Computed values

## the reaction BF2* → BF* + F* on Rh(100)
rev-vdW-DF2 results
TS B···F distance (bond cleavage): 2.11 angstrom
absolute value of the transition-state imaginary frequency, frozen slab: 244 1/cm
total net Bader charge of the adsorbed species in the TS geometry: -0.31 e
ZPVE correction to the forward barrier height: -0.03 eV

## TaCl5 adsorbed on hydroxylated bixbyite In2O3(111), with 3.4 bridging OH per nm², coverage 0.56 per nm², intact
ωB97M-V//r2SCAN+rVV10 results
remark: not checked against measurements; a bond of the surface opens
energy of adsorption, negative when adsorption is favorable: -3.43 eV

## non-crystalline In-Ga oxide of metal composition In:Ga = 3:1, In atom (with a share of the trapped electrons; neighbours O at 2.13, 2.18, 2.21 and 2.23 Å; nearest metal In at 2.81 Å; 3.61 Å from the defect) at an O vacancy holding one H (charge -1; as H on metal; the missing O was bonded to 4 In; nearest metals In at 2.0 Å, In at 2.3 Å, In at 2.3 Å, In at 2.3 Å and In at 3.6 Å)
r2SCAN results
remark: not checked against measurements; a learned potential made the glass; it may ionize in a larger cell; metals trap two of the electrons, and in HSE06 such forms are almost never as stable as charge +1; without the cell's charged background, about 0.2 eV higher per unit of positive charge; with the core hole its sign may differ
ΔE_B(In 1s, initial state) with respect to the pristine-film In average: -0.02 eV
change in the atom's initial-state In 1s binding energy on introducing the defect: -0.28 eV

## wurtzite ZnO with 8.33% of the anions replaced by S, stress-free conditions, Zn48O44S4 computational cell, concerted polarization reversal of the whole cell via the layered hexagonal geometry
LDA results
remark: not checked against measurements
energy barrier for polarization reversal: 162.5 meV per formula unit
E_reversed − E_initial (dopants fixed in place): 0.0 meV per formula unit
switched charge density along c divided by two (P_s): 85.9 μC/cm²

## one Sr adatom on free-standing monolayer 1H-MoS2 with three vacant S columns around one ring
rev-vdW-DF2 on r2SCAN+rVV10 geometries results
remark: not checked against measurements
through-plane migration barrier across the sheet from the landing site: 4.70 eV

## a shorted capacitor of tetragonal (P4mm) BaTiO3 (001) on SrO-ended SrRuO3(001) and under SrO-ended SrMoO3(001), 17 cation planes thick, ending in TiO2, cubic perovskite SrRuO3 and cubic perovskite SrMoO3 strained to fit the film, abrupt single-domain model, polarized away from the top interface
r2SCAN+rVV10 results
remark: not checked against measurements; sensitive to the k-mesh; sensitive to spin; a band edge is near the Fermi level in r2SCAN+rVV10, so carriers may spill into the film
electric flux density at the center of the film: 31.4 μC/cm²

## the reaction Al(N(CH3)2)(Cp)* → Al(N(CH3)2)* + (Cp)* on Al/Ru-terminated RuAl(110)
RPBE//rev-vdW-DF2 results
remark: this method puts whole depositions too far uphill; an adsorbate's ring lies on the surface, and has nearly left its metal
reaction energy E_rxn, non-interacting separate adsorbates: -0.73 eV

## I-adsorbed Al(100) (θ = 6.3 I/nm², initially adsorbate-free surface), removal of one surface atom as AlI(g), 1.27 nm^2 surface supercell
rev-vdW-DF2//r2SCAN+rVV10 results
remark: not checked against measurements; a rebuilt layer, which a real surface needn't reach; an upper bound
minimum removal energy over the sites sampled, any ligands coming from the surface: 2.10 eV

## OH-terminated α-cristobalite SiO2(101) (4.9 single silanols/nm²), etch step (*O)3SiF + HF(g) + NH3(g) → (*O)2SiF2 + *OH + NH3(g) (HF breaking the Si-O back bond, with NH3 as the proton's relay), 1.63 nm^2 surface supercell
rev-vdW-DF2//r2SCAN+rVV10 results
remark: r2SCAN+rVV10 missed its lab check on barriers; a better way to the gas may need less
overall activation energy with desorption included, taken as the largest climb from any state to a later one: 1.82 eV

## Ge(100)-2×1 surface saturated with H–Ge–Ge–OH dimers, all oriented the same way within a row, N atom (in C8H25HfN4; bonded to 2 C and Hf; one of 2 alike) of reacted Hf(NMe2)4 (turned into C8H26HfN4O (with H2O from the slab, on Ge and O)), 0.78 nm⁻² coverage
r2SCAN ΔSCF on r2SCAN+rVV10 geometries results
remark: not checked against measurements; other products may be lower
N 1s BE shift from N attached to 2 C and one Hf in TDMAHf vapor: -1.25 eV
N 1s core-level shift in the initial-state approximation, referenced to N bonded to 2 C and Hf in gas-phase Hf[N(CH3)2]4: -0.03 eV
core-hole screening contribution to the N 1s core-level shift with respect to N bound to 2 C and Hf in gas-phase TDMAH: -1.22 eV

## monoclinic HfO2 in P21/c, Mg on Hf's site next to Zr on Hf's site, charge -2, atom: Zr with 7 O at 1.99 to 2.32 Å, part of the defect
r2SCAN ΔSCF results
remark: such values missed their lab check, which had only other elements
Zr 3d XPS chemical shift vs. Zr on the Hf site (q = 0): -0.49 eV
Zr 3d initial-state CLS vs. Zr_Hf (q = 0): -0.51 eV
core-hole screening contribution to the Zr 3d binding-energy shift with respect to substitutional Zr_Hf with charge 0: 0.02 eV

## V2AlC in P63/mmc, vacancy-mediated migration of Cd, on the Al sublattice, in a pair with one Al vacancy
r2SCAN results
remark: this method missed its lab check
activation energy for diffusion with a frozen-in vacancy concentration: 0.81 eV

## the reaction CH3CH(CH3)NCHCHNC(CH3)CH3* → CH3C(CH3)NCHCH* + CH3CH(CH3)N* on Al-terminated Ni2Al3(10-11)
rev-vdW-DF2 results
TS C···N distance (bond cleavage): 2.16 angstrom
absolute value of the transition-state imaginary frequency, frozen slab: 372 1/cm
total net Bader charge of the adsorbed species in the TS geometry: -2.93 e
ZPVE correction to the forward barrier height: -0.09 eV

## Bi_5 on Ru(0001) with 1 ML of H in fcc hollows, lowest-energy structure found, unreacted with the surface
r2SCAN+rVV10 results
remark: this method missed its lab check; a larger cell may hold a lower, longer shape
average binding energy per atom of the supported cluster, free-atom reference (positive = bound): 2.64 eV
E_3 + E_2 − E_N (adsorbed clusters, N the total number of atoms): -1.27 eV

## hydroxylated α-Al2O3(0001), with 15.3 bridging OH per nm², reaction O-H* + Y(MeCp)3 → O-Y(MeCp)2* + MeCpH (first ligand exchange), slab area 1.37 nm² per cell
rev-vdW-DF2//r2SCAN+rVV10 results
remark: r2SCAN+rVV10 missed its lab check on barriers
reaction barrier with respect to the adsorbed initial state: 1.22 eV
energy of the activated complex with the isolated reactants taken as zero: 0.34 eV
activation barrier for the reverse reaction, starting from the adsorbed products: 0.82 eV
effective barrier with desorption included (largest climb from any state to a later one along the reaction path): 1.22 eV

## gaseous MgCpPh, name: (cyclopentadienyl)(phenyl)magnesium
ωB97M-V//ωB97X-D3(BJ) results
Mg(3s) character of the attached electron's orbital at the anion's equilibrium geometry: 51 %
C(2p) character of the attached electron's orbital at the anion's equilibrium geometry: 8 %
C(2s) character of the attached electron's orbital at the anion's equilibrium geometry: 6 %
excess-electron orbital weight outside the occupied free-atom shells (relaxed anion): 34 %
root-mean-square radius of the excess electron's orbital at the optimized anion geometry: 2.9 angstrom

## amorphous In-Zn oxide (In:Zn = 2:1), O atom (neighbours Zn at 2.05 Å (which has 4 O), In at 2.10 Å (5 O), In at 2.22 Å (7 O), In at 2.24 Å (5 O); 3.9 Å from the defect) at an O vacancy holding one H (charge +1; as H on metal; the missing O was bonded to 4 In and 1 Zn; nearest metals Zn at 2.1 Å, In at 2.3 Å, In at 2.3 Å, In at 2.5 Å and In at 2.7 Å)
HSE06 ΔSCF on r2SCAN geometries results
remark: not checked against measurements; a learned potential made the glass; without the cell's charged background, about 0.2 eV higher per unit of positive charge
ΔBE(O 1s) relative to the O mean in the defect-free film: 0.47 eV

## zinc-blende AlAs in F-43m, Zn on Al's site, in its lowest form at each charge
DD-r2SCAN results
remark: not checked against measurements
(0/−) charge transition level above the VBM: 0.22 eV
pressure coefficient of ε(0/-1) − E_V: 1 meV/GPa
∂(E_CBM − ε(0/-1))/∂P: -19 meV/GPa

## amorphous In-Ga-Zn-O (In:Ga:Zn = 1:4:1), O atom (of a hydroxyl; neighbours Ga at 1.94 Å (which has 5 O), Ga at 1.95 Å (5 O); H at 0.969 Å; 0.97 Å from the defect) at interstitial H (charge +1; as a hydroxyl; nearest metals Ga at 2.5 Å, Ga at 2.6 Å, Ga at 2.6 Å, Ga at 3.1 Å and Ga at 3.2 Å)
r2SCAN ΔSCF results
remark: a learned potential made the glass; without the cell's charged background, about 0.2 eV higher per unit of positive charge
ΔBE(O 1s) relative to the O mean in the defect-free film: 1.04 eV

## 4H-SiC in P63mc, Mg–Si defect pair (MgSi–SiC), on the quasi-cubic site of C and the quasi-cubic site of Si, net spin 1 μB at charge -1 and 0 μB at charge -2
HISS + one-dimensional multiphonon theory with HSE06 coupling results
remark: the pair isn't bound at some charges; depends on where the coupling is taken; such values missed their lab check badly, and real capture can be far faster
electron-capture cross section of the -1 charge state at room temperature, direct multiphonon process: 2.8e-20 cm²

## AlSb in F-43m, cadmium on the aluminum sublattice at the Al-core 30° Shockley partial dislocation, Burgers vector 1/6⟨112⟩, line along ⟨110⟩, glide plane (111), core structure: glide set, with its core atoms paired along the line, one defect per 17.5 Å of line
r2SCAN results
remark: this method missed its lab check in Si; includes the potential of a charged line, which depends on the cell
binding energy to the dislocation in charge state -1 (positive = attractive): 0.11 eV

## near-interface Si dangling bond with three Si back-bonds at HfSiO4/Si(001), 0.6 Å into the Si from interface 1, the upper (001) face of Si against HfSiO4, total charge 0, reaction: among the atoms of Si• + HCl, a step that breaks Cl-H and forms Si-H
r2SCAN+rVV10 results
remark: one path at one site in one model; not checked against measurements
initial-state energy relative to the isolated neutral dangling bond and gas-phase HCl: 0.13 eV

## pristine anatase TiO2(101), Al atom (bonded to 3 C, and to O of the surface) of intact adsorbed AlMe3, 0.86 nm⁻² coverage
r2SCAN ΔSCF on r2SCAN+rVV10 geometries results
remark: its lab check passed, but had no case like this; its calibration, in a metal, may not carry over
E_B(Al 2p3/2) (adsorbate-free surface E_vac = 0, calibrated to one experimental line): 77.78 eV

## slab model of the monoclinic Hf0.5Zr0.5O2 (111) surface (P21/c, free-standing, 6 cation layers), Hf and Zr in alternate planes, bare, doped with 1 Ti for Hf per 49 Å² cell, dopants in the outermost cation layer
LDA on r2SCAN+rVV10 geometries results
remark: the same calculation in r2SCAN+rVV10 missed its lab check
titanium segregation energy E_seg (zero at mid-film, negative = more stable): -0.376 eV per Ti

## non-crystalline In-Zn oxide of metal composition In:Zn = 1:2, Zn atom (bonded to 4 O; 3.52 Å from the defect) at interstitial H (charge -1; as H on metal; nearest metals Zn at 1.6 Å, In at 1.8 Å, Zn at 2.4 Å, Zn at 2.9 Å and Zn at 3.1 Å)
LAK on r2SCAN geometries results
remark: such values missed their lab check; a learned potential made the glass; usually not the lowest form at this charge
⁶⁷Zn NMR quadrupolar coupling parameter C_Q: 23.5 MHz

## amorphous In-Ga-Zn-O (In:Ga:Zn = 3:2:1), O atom (bonded to 3 In and 1 Ga at 1.79 to 2.59 Å), quenched structure 4, no defects
r2SCAN with semicore states results
remark: such values missed their lab check; a learned potential made the glass
¹⁷O QCC (C_Q): -3.17 MHz

## SiO2 on (111) silicon, Si atom (bonded to 4 O at 1.59 to 1.75 Å; 2.3 Å from the defect's centre; 1.8 Å into the amorphous SiO2 from the interface) at interstitial H (charge +1; 1.4 Å into the amorphous SiO2 from the interface) in a stack
r2SCAN ΔSCF on HSE06 geometries results
remark: atoms' shifts narrowly missed their lab check; one small model of the interface; the frozen core made Si's shifts 12% too large in test molecules
Si 2p core-level shift relative to the same atom in the defect-free structure: 1.40 eV

## amorphous In-Ga oxide (In:Ga = 1:5), In atom (bonded to 5 O and 1 H; to 6 O without the defect; 1.93 Å from the defect) at an O vacancy holding two H (charge 0; as two H on metals; the missing O was bonded to 1 In and 2 Ga; nearest metals Ga at 1.6 Å, Ga at 2.1 Å, In at 2.4 Å, Ga at 3.2 Å and Ga at 3.6 Å)
r2SCAN results
remark: not checked against measurements; a learned potential made the glass; with the core hole its sign may differ
ΔE_B(In 1s, initial state) with respect to the pristine-film In average: -0.20 eV
change in the atom's initial-state In 1s binding energy on introducing the defect: -0.06 eV

## the reaction MoOCl4* → MoOCl3* + Cl* on Si-terminated tetragonal MoSi2(112) precovered with 6.5 CH3 per nm², 1.24 nm² cell
harmonic transition-state theory on RPBE//rev-vdW-DF2 results
remark: the layer has a lower arrangement that the search missed; the barrier may be too high, as the path starts above the reactants' lowest state; the surface itself rearranges; the layer rearranges into a higher form than its reference, and a lower one may exist; may include a further rebuilding of the surface; any barrier to entering the layer is left out; may be too fast, as any rise to the separated fragments isn't counted
base-10 logarithm of the reaction probability per incident gas molecule at 300 °C, if not blocked by the layer: -27.3

## amorphous InGaZnO4 of low density (5.53 g/cm³), O atom (of a hydroxyl; neighbours Ga at 1.94 Å (which has 4 O), Zn at 2.08 Å (4 O), Zn at 2.11 Å (4 O); H at 0.986 Å; 0.99 Å from the defect) at interstitial H (charge +1; as a hydroxyl; nearest metals Zn at 2.5 Å, Ga at 2.5 Å, Zn at 2.5 Å, Ga at 2.7 Å and Zn at 3.0 Å), 1 eV broadening, energy scale calibrated to ZnO's measured peak
r2SCAN with a full core hole results
remark: not checked against measurements; a learned potential made the glass
maximum cross section σ_max of the sole O K-edge absorption peak: 1.59 Mb

## inverse spinel Zn2SnO4 in P4122, As interstitial (As_i)
r2SCAN with HSE06 band edges results
remark: a lower state may be missing; an unsure finite-size correction; the host's gap may be too narrow
(3+/+) charge transition level above the VBM: 2.77 eV
(3+/+) charge transition level below the CBM: 0.50 eV

## zinc-blende GaAs in F-43m, Te on As's site next to a vacancy of As, net spin 1 μB at charge +1 and 0 μB at charge 0
HSE06 results
remark: one charge is never the lowest (negative U)
ΔQ in the one-dimensional configuration coordinate diagram (+1/0): 11.30 amu^½ Å
largest single-atom relaxation between charge states +1 and 0: 0.91 angstrom